DFT results

Free holes in Hf₂Ni₂GaBi (I4̄2d) was studied in r²SCAN+SOC (remark: The undoped crystal's own electrons and holes change the coefficient by 10 μV/K or more up to 10¹⁹ per cm³ at 600 K and up to 10²⁰ at 900 K, and the second set's often at heavier doping and lower temperature too. Those values, of which some even have their sign reversed, hang on the gap, and on giving electrons and holes the same relaxation time. HSE06 gives these bands a gap of 0.42 eV), where its Seebeck coefficient S at T = 900 K and doping concentration 1e+18 cm⁻³ equals -86 uV/K, its Seebeck coefficient S at T = 900 K and doping concentration 1e+19 cm⁻³ equals 19 uV/K, its Seebeck coefficient S at T = 900 K and doping concentration 1e+20 cm⁻³ equals 304 uV/K and its Seebeck coefficient S at T = 900 K and doping concentration 1e+21 cm⁻³ equals 155 uV/K.
Within HSE06+SOC, conduction electrons in HgZn₂Se₃ (Cc) is found to have a Seebeck coefficient S at T = 900 K and doping concentration 1e+18 cm⁻³ of -354 uV/K and a Seebeck coefficient S at T = 900 K and doping concentration 1e+19 cm⁻³ of -173 uV/K.
Holes in InAl(BO3)2 (R-3) was studied in r²SCAN+SOC, where its Seebeck coefficient S at T = 900 K and doping concentration 1e+18 cm⁻³ equals 894 uV/K, its Seebeck coefficient S at T = 900 K and doping concentration 1e+19 cm⁻³ equals 696 uV/K, its Seebeck coefficient S at T = 900 K and doping concentration 1e+20 cm⁻³ equals 498 uV/K and its Seebeck coefficient S at T = 900 K and doping concentration 1e+21 cm⁻³ equals 299 uV/K.
Within HSE06+SOC, free holes in rock-salt lanthanum phosphide (Fm3̄m) is found to have a Seebeck coefficient S at T = 900 K and doping concentration 1e+18 cm⁻³ of -56 uV/K, a Seebeck coefficient S at T = 900 K and doping concentration 1e+19 cm⁻³ of -30 uV/K, a Seebeck coefficient S at T = 900 K and doping concentration 1e+20 cm⁻³ of 158 uV/K and a Seebeck coefficient S at T = 900 K and doping concentration 1e+21 cm⁻³ of 133 uV/K.
Within r²SCAN+SOC, electrons in PrAuGe (P63mc) (remark: The undoped crystal's own electrons and holes change the coefficient by 10 μV/K or more up to 10²¹ per cm³ at 300 K, up to 10²¹ at 600 K and up to 10²¹ at 900 K, and the second set's often at heavier doping and lower temperature too. Those values hang on the overlap, and on giving electrons and holes the same relaxation time. r2SCAN can close a real gap. In the DFT code and without spin-orbit coupling, HSE06 gives these bands no gap) is found to have a Seebeck coefficient S at T = 900 K and doping concentration 1e+18 cm⁻³ of -14 uV/K, a Seebeck coefficient S at T = 900 K and doping concentration 1e+19 cm⁻³ of -15 uV/K, a Seebeck coefficient S at T = 900 K and doping concentration 1e+20 cm⁻³ of -16 uV/K and a Seebeck coefficient S at T = 900 K and doping concentration 1e+21 cm⁻³ of -25 uV/K.
Within r²SCAN+SOC, conduction electrons in CuMg₂GaSe₄ (I4̄2m) is found to have a Seebeck coefficient S at T = 900 K and doping concentration 1e+18 cm⁻³ of -426 uV/K, a Seebeck coefficient S at T = 900 K and doping concentration 1e+19 cm⁻³ of -237 uV/K and a Seebeck coefficient S at T = 900 K and doping concentration 1e+20 cm⁻³ of -114 uV/K.
Conduction electrons in ZnAl₂SeS₃ (P1) was studied in r²SCAN+SOC, where its Seebeck coefficient S at T = 900 K and doping concentration 1e+18 cm⁻³ equals -608 uV/K, its Seebeck coefficient S at T = 900 K and doping concentration 1e+19 cm⁻³ equals -412 uV/K, its Seebeck coefficient S at T = 900 K and doping concentration 1e+20 cm⁻³ equals -234 uV/K and its Seebeck coefficient S at T = 900 K and doping concentration 1e+21 cm⁻³ equals -101 uV/K.
Free holes in cubic barium zirconate was studied in r²SCAN+SOC, where its Seebeck coefficient S at T = 900 K and doping concentration 1e+18 cm⁻³ equals 862 uV/K, its Seebeck coefficient S at T = 900 K and doping concentration 1e+19 cm⁻³ equals 664 uV/K, its Seebeck coefficient S at T = 900 K and doping concentration 1e+20 cm⁻³ equals 466 uV/K and its Seebeck coefficient S at T = 900 K and doping concentration 1e+21 cm⁻³ equals 269 uV/K.
Within r²SCAN+SOC, free holes in ordered GeTe₀.₈Se₀.₂ (I4/mmm) (remark: The undoped crystal's own electrons and holes change the coefficient by 10 μV/K or more up to 10¹⁸ per cm³ at 300 K, up to 10¹⁹ at 600 K and up to 10²⁰ at 900 K, and the second set's often at heavier doping and lower temperature too. Those values hang on the gap, and on giving electrons and holes the same relaxation time. r2SCAN usually makes a gap too narrow. HSE06 gives these bands a gap of 0.25 eV) is found to have a Seebeck coefficient S at T = 900 K and doping concentration 1e+18 cm⁻³ of 80 uV/K, a Seebeck coefficient S at T = 900 K and doping concentration 1e+19 cm⁻³ of 94 uV/K, a Seebeck coefficient S at T = 900 K and doping concentration 1e+20 cm⁻³ of 160 uV/K and a Seebeck coefficient S at T = 900 K and doping concentration 1e+21 cm⁻³ of 88 uV/K.
Within r²SCAN+SOC, free holes in LaWBO₆ (P2₁) is found to have a Seebeck coefficient S at T = 900 K and doping concentration 1e+18 cm⁻³ of 856 uV/K, a Seebeck coefficient S at T = 900 K and doping concentration 1e+19 cm⁻³ of 658 uV/K, a Seebeck coefficient S at T = 900 K and doping concentration 1e+20 cm⁻³ of 460 uV/K and a Seebeck coefficient S at T = 900 K and doping concentration 1e+21 cm⁻³ of 262 uV/K.
Within HSE06+SOC, conduction electrons in InSiTe₃ (P3̄1m) is found to have a Seebeck coefficient S at T = 900 K and doping concentration 1e+18 cm⁻³ of -437 uV/K, a Seebeck coefficient S at T = 900 K and doping concentration 1e+19 cm⁻³ of -420 uV/K, a Seebeck coefficient S at T = 900 K and doping concentration 1e+20 cm⁻³ of -233 uV/K and a Seebeck coefficient S at T = 900 K and doping concentration 1e+21 cm⁻³ of -84 uV/K.
Conduction electrons in strontium borohydride (Pbcn) was studied in r²SCAN+SOC, where its Seebeck coefficient S at T = 900 K and doping concentration 1e+18 cm⁻³ equals -727 uV/K, its Seebeck coefficient S at T = 900 K and doping concentration 1e+19 cm⁻³ equals -529 uV/K, its Seebeck coefficient S at T = 900 K and doping concentration 1e+20 cm⁻³ equals -332 uV/K and its Seebeck coefficient S at T = 900 K and doping concentration 1e+21 cm⁻³ equals -147 uV/K.